HSE06 ΔSCF on r2SCAN+rVV10 geometries predicts that an N atom (in a molecule with no bond to the surface; bonded to N and C; accepting an H bond from O) of intact adsorbed benzotriazole on Si(100)-2×1 surface saturated with H–Si–Si–OH dimers, all oriented the same way within a row (adsorbed at a surface density of 0.85 × 10¹⁴ per cm²) (remark: not checked against measurements; the surface is metastable, as it has a lower form; less sure, as electrons probably drifted into a level that the hole pulls down) has a core-level N 1s binding-energy shift (relative to N bonded to N and C in gaseous benzotriazole) of -0.29 eV.
PBEsol ΔSCF on r2SCAN+rVV10 geometries gives an N atom (in C10H24N3W; bonded to C and W, and to 2 Mo of the surface) of reacted W(NtBu)2(NMe2)2 (split into C10H24N3W (on Mo) and C2H6N (on Mo)) on clean Mo(110) surface (adsorbed at a surface density of 0.65 × 10¹⁴ per cm²) (remark: not checked against measurements; other products may be lower) a core-level N 1s binding-energy shift (relative to N bonded to C and W in gaseous W(NtBu)2(NMe2)2, after adding the adsorbate-free surface's work function) of 0.36 eV.
HSE06 ΔSCF on r2SCAN+rVV10 geometries predicts that an N atom (bonded to 2 C and Hf, and to Hf of the surface; one of 2 alike) of intact adsorbed Hf(NMe2)4 on am-HfO2 with a surface F concentration of 6.7 at./nm² (adsorbed at a surface density of 0.84 × 10¹⁴ per cm²) (remark: not checked against measurements; one small patch, and a learned potential made the glass; the surface is metastable, as it has a lower form) has a N 1s CLS vs. the N site with one Hf and 2 C as bonded neighbours in gas-phase TDMAHf of 1.21 eV.
PBEsol ΔSCF on r2SCAN+rVV10 geometries predicts that an N atom (in C9H17N2Zr; bonded to 2 C and Zr; one of 2 alike) of reacted ZrCp(NMe2)3 (split into C9H17FN2Zr (with F from the slab, with no bond to the surface) and C2H6N (on Si)) on α-cristobalite SiO2(101) with 4.9 F per nm² (coverage 0.61 per nm²) (remark: not checked against measurements; other products may be lower) has a N 1s core-level binding-energy shift relative to N bonded to 2 C and Zr in gaseous ZrCp(NMe2)3, averaged over 3 such atoms of 0.48 eV.
RPBE ΔSCF on r2SCAN+rVV10 geometries gives an N atom (in C8H24N4Ta; bonded to 2 C and Ta; N-C 1.45 Å, N-Ta 2.04 Å) of reacted Ta(NMe2)5 (split into C8H24N4Ta (on Al and Ru), C2H5N (on Al and Ru) and H (on Ru)) on bare RuAl (110) substrate (adsorbed at a surface density of 1.00 × 10¹⁴ per cm²) (remark: not checked against measurements; other products may be lower; the hole is probably overscreened in this small cell; a charge-transfer final state, so the main line may lie higher) a core-level N 1s binding-energy shift (relative to N bonded to 2 C and Ta in gaseous Ta(NMe2)5, a mean over 5 such atoms, after adding the adsorbate-free surface's work function) of 0.05 eV.
r2SCAN ΔSCF on r2SCAN+rVV10 geometries gives an N atom (bonded to 2 C and Hf, and to Ru of the surface; one of 3 alike) of intact adsorbed Hf(NEt2)4 on clean Ru(0001) surface (adsorbed at a surface density of 0.63 × 10¹⁴ per cm²) (remark: not checked against measurements) a core-level N 1s binding-energy shift (relative to N bonded to 2 C and Hf in gaseous Hf(NEt2)4, after adding the adsorbate-free surface's work function) of 1.01 eV, an initial-state part of the N 1s shift (relative to N bonded to 2 C and Hf in gaseous Hf(NEt2)4, after adding the adsorbate-free surface's work function) of 3.14 eV and a final-state (screening) part of the N 1s shift (relative to N bonded to 2 C and Hf in gaseous Hf(NEt2)4, after adding the adsorbate-free surface's work function) of -2.13 eV.
RPBE ΔSCF on r2SCAN+rVV10 geometries gives an N atom (bonded to 2 H and C, and to Cu of the surface; one of 2 alike) of intact adsorbed ethylenediamine on clean Cu(111) surface (adsorbed at a surface density of 1.14 × 10¹⁴ per cm²) (remark: not checked against measurements) a core-level N 1s binding-energy shift (relative to N bonded to 2 H and C in gaseous ethylenediamine, a mean over 2 such atoms, after adding the adsorbate-free surface's work function) of -0.15 eV.
HSE06 ΔSCF on r2SCAN geometries predicts that the nitrogen–vacancy complex (N_O–Vac_O) in rhombohedral LaAlO3 (charge +1, atom: N with 2 Al at 1.86 to 1.95 Å and 4 La at 2.56 to 2.75 Å, part of the defect) (remark: such values missed their lab check) has a N 1s core-level shift with respect to N_O in the -1 charge state of 0.61 eV.
r2SCAN ΔSCF on r2SCAN+rVV10 geometries gives an N atom (in C6H18N3Zr; bonded to 2 C and Zr; one of 2 alike) of the adsorbed product of the step Zr(NMe2)4 → Zr(NMe2)3* + NMe2* on clean Ge(100)-p(2×2) surface with asymmetric dimers (adsorbed at a surface density of 0.78 × 10¹⁴ per cm²) (remark: not checked against measurements; the product may have lower forms) a binding-energy shift of the N 1s photoelectron peak relative to the N site bonded to 2 C and Zr in the gas-phase TDMAZ precursor of 0.29 eV, an initial-state N 1s binding-energy shift vs. N bound to 2 C and Zr in Zr(NMe2)4(g) of 1.91 eV and a final-state effect in the N 1s core-level binding energy shift with respect to N coordinated to 2 C and Zr in gas-phase TDMAZ of -1.62 eV.
PBEsol ΔSCF on HSE06 geometries predicts that an N atom (bonded to 1 H at 1.01 Å and 3 Ga at 1.95 to 1.97 Å; bonded to the added H; 6.2 Å into the GaN from the interface at the N face (000-1) of GaN) at interstitial H (charge +1; 5.2 Å into the GaN from the interface at the N face (000-1) of GaN) in a stack of Si3N4 on polar-face GaN (remark: atoms' shifts narrowly missed their lab check; one small model of the interface) has a N 1s core-level shift relative to the mean binding energy inside defect-free GaN of 1.17 eV, a N 1s binding energy shift due to initial-state effects, relative to the line averaged over the GaN interior before the defect is introduced of 0.82 eV and a screening contribution to the N 1s core-level shift, referenced to the average inside the GaN without the defect of 0.35 eV.
PBEsol ΔSCF on r2SCAN geometries gives the carbon–nitrogen complex (C_B–N_B) in h-BN in P63/mmc (at the measured lattice, charge -1, atom: N with 1 C at 1.28 Å and 1 B at 1.44 Å, 1.3 Å from the defect) (remark: such values missed their lab check) a N 1s BE shift vs. pristine crystal of -2.20 eV.
HSE06 ΔSCF on r2SCAN geometries gives Ga on Al's site next to Hf on Al's site in wurtzite AlN in P63mc (charge +1, atom: N with 2 Al at 1.90 Å, 1 Ga at 1.97 Å and 1 Hf at 2.04 Å, 2.0 Å from the defect) (remark: such values missed their lab check) a N 1s BE shift vs. pristine crystal of 0.79 eV.
PBEsol ΔSCF on r2SCAN+rVV10 geometries gives an N atom (in C8H25N4Zr; bonded to 2 C and Zr; one of 3 alike) of reacted Zr(NMe2)4 (turned into C8H25N4Zr (with H from the slab, on O)) on a-Al2O3 functionalized with OH at 7.2 groups/nm² (adsorbed at a surface density of 0.45 × 10¹⁴ per cm²) (remark: not checked against measurements; one small patch, and a learned potential made the glass; the surface is metastable, as it has a lower form; other products may be lower) a binding-energy shift of the N 1s photoelectron peak relative to the N site bonded to 2 C and Zr in the gas-phase TDMAZ precursor of -0.55 eV.
HSE06 ΔSCF on r2SCAN+rVV10 geometries gives an N atom (in C6H18N3Ti; bonded to 2 C and Ti; one of 3 alike) of the adsorbed product of the step Si-H* + Ti(NMe2)4 → Si-Ti(NMe2)3* + HNMe2 on Si0.5Ge0.5(100)-(2×1), with one H on each dimer atom (coverage 0.82 per nm²) (remark: not checked against measurements; one random arrangement of the alloy; the product may have lower forms) a N 1s binding energy minus that of N bonded to 2 C and Ti in gas-phase Ti(NMe2)4 of 0.01 eV.
PBEsol ΔSCF on r2SCAN+rVV10 geometries predicts that an N atom (bonded to 2 C and Si) of intact adsorbed SiH(NMe2)3 on hydroxylated monoclinic ZrO2(-111), with 4.5 bridging OH per nm² (coverage 0.75 per nm²) (remark: not checked against measurements; a bond of the surface opens) has a ΔBE(N 1s) vs. N bonded to 2 C and Si in SiH(NMe2)3(g) of 0.02 eV.
r2SCAN ΔSCF on r2SCAN+rVV10 geometries gives an N atom (in C10H31N5Ta; bonded to 2 C and Ta, and to Ga of the surface) of reacted Ta(NMe2)5 (turned into C10H31N5Ta (with H from the slab, on Ga and O)) on a-InGaZnO4 functionalized with OH at 6.9 groups/nm² (adsorbed at a surface density of 0.86 × 10¹⁴ per cm²) (remark: not checked against measurements; one small patch, and a learned potential made the glass; the surface is metastable, as it has a lower form; other products may be lower) a nitrogen 1s core-level binding-energy shift relative to N bonded to 2 C and Ta in gaseous Ta[N(CH3)2]5, mean of 5 atoms of this kind of 0.53 eV, a ground-state (initial-state) contribution to the N 1s binding-energy shift relative to N bonded to 2 C and Ta in gaseous Ta(NMe2)5, averaged over 5 such atoms of 1.38 eV and a final-state contribution to the N 1s core-level shift vs. N bonded to 2 C and Ta in gas-phase Ta(NMe2)5, averaged over 5 such atoms of -0.85 eV.
r2SCAN ΔSCF on r2SCAN+rVV10 geometries predicts that an N atom (bonded to 3 H, and to Ti of the surface) of intact adsorbed NH3 on hydroxylated anatase TiO2(001) surface (4.7 terminal OH/nm²) (adsorbed at a surface density of 0.78 × 10¹⁴ per cm²) (remark: not checked against measurements; the real surface's full reconstruction is left out; at best metastable, as a reacted form is lower) has an E_B(N 1s) − E_B(N 1s of N bonded to 3 H in gas-phase NH3) of 0.35 eV, a ΔBE_initial(N 1s) vs. N bonded to 3 H in NH3(g) of 2.41 eV and a final-state relaxation contribution to the N 1s chemical shift from nitrogen bonded to 3 hydrogen atoms in the free NH3 molecule of -2.06 eV.
HSE06 ΔSCF on r2SCAN geometries predicts that Al on Ga's site next to interstitial Be in wurtzite GaN in P63mc (charge +2, atom: N with 1 Be at 1.67 Å, 1 Al at 1.95 Å and 3 Ga at 2.05 to 2.12 Å, 1.7 Å from the defect) (remark: such values missed their lab check) has a N 1s BE shift vs. pristine crystal of 1.40 eV.
PBEsol ΔSCF on HSE06 geometries predicts that an N atom (bonded to 3 Si at 1.71 to 1.89 Å; 2.4 Å from the defect's centre; 1.1 Å into the amorphous SiO2 from the interface at the Si face (0001) of 4H-SiC) at interstitial H (charge -1; 2.1 Å into the amorphous SiO2 from the interface at the Si face (0001) of 4H-SiC) in a stack of nitrided 4H-SiC/SiO2 stack with (0001) and (000-1) interfaces (remark: atoms' shifts narrowly missed their lab check; one small model of the interface) has a N 1s core-level shift (CLS) referenced to the same atom in the defect-free cell of -1.70 eV, an initial-state contribution to the N 1s core-level shift relative to the same atom without the defect of -1.64 eV and a final-state component of the N 1s CLS vs. the same atom in the defect-free cell of -0.06 eV.
PBEsol ΔSCF on HSE06 geometries predicts that an N atom (bonded to 3 Si at 1.66 to 1.93 Å; 3.6 Å from the defect's centre; 4.0 Å into the amorphous Si3N4 from the other interface) at a Si dangling bond (backed by three N) with Sb in place of the Si (charge -2; 6.5 Å into the amorphous Si3N4 from the interface) in a stack of Si3N4 with an overlayer of SiO2 (remark: atoms' shifts narrowly missed their lab check; one small model of the interface; the defect has rebonded away from its first site) has a N 1s chemical shift from the average binding energy in the bulk-like region of the amorphous Si3N4 in the absence of the defect of -2.25 eV, a N 1s binding energy shift due to initial-state effects, relative to the line averaged over the interior of the amorphous Si3N4 before the defect is introduced of -2.13 eV and a core-hole relaxation contribution to the N 1s chemical shift vs. the defect-free a-Si3N4 interior average of -0.12 eV.
PBEsol ΔSCF on r2SCAN+rVV10 geometries gives an N atom (in C2H6N; bonded to 2 C, and to Ir of the surface) of the adsorbed product of the step Ta(NMe2)5 → Ta(NMe2)4* + NMe2* on clean Ir(111) surface (adsorbed at a surface density of 0.98 × 10¹⁴ per cm²) (remark: not checked against measurements; the product may have lower forms) a core-level N 1s binding-energy shift (relative to N bonded to 2 C and Ta in gaseous Ta(NMe2)5, a mean over 5 such atoms, after adding the adsorbate-free surface's work function) of 0.35 eV.
PBEsol ΔSCF on r2SCAN+rVV10 geometries predicts that an N atom (in a molecule with no bond to the surface; bonded to 2 C and Hf; one of 4 alike) of intact adsorbed Hf(NEt2)4 on β-Si3N4(0001) (6.0 NH2/nm², 6.0 NH/nm²) (adsorbed at a surface density of 0.67 × 10¹⁴ per cm²) (remark: not checked against measurements) has a ΔBE(N 1s) relative to N bonded to 2 C and Hf in Hf(NEt2)4(g) of -0.71 eV.
PBEsol ΔSCF on HSE06 geometries predicts that an N atom (bonded to 3 Si at 1.72 to 1.75 Å; 0.0 Å from the defect's centre; 0.2 Å into the Si0.75Ge0.25 from the interface) at an N dangling bond (backed by two Si) (charge 0; spin moment 1 μB; 0.2 Å into the Si0.75Ge0.25 from the interface) in a stack of nitrided SiO2 on Si0.75Ge0.25(110) pseudomorphic to Si (remark: atoms' shifts narrowly missed their lab check; one small model of the interface; the mean of any spin-split line; the defect has rebonded away from its first site) has a N 1s core-level shift (CLS) referenced to the same atom in the defect-free cell of 0.08 eV.
r2SCAN ΔSCF on HSE06 geometries gives an N atom (bonded to 1 B at 1.51 Å and 2 Si at 1.74 to 1.77 Å; bonded to the added B; 2.8 Å into the amorphous Si4O5N2 from the interface) at a Si dangling bond (backed by two N and one O) with B in place of the Si (charge 0; 4.0 Å into the amorphous Si4O5N2 from the interface) in a stack of Si4O5N2 on Si(001) (remark: atoms' shifts narrowly missed their lab check; one small model of the interface) a N 1s chemical shift from the average binding energy in the bulk-like region of the amorphous Si4O5N2 in the absence of the defect of 0.09 eV.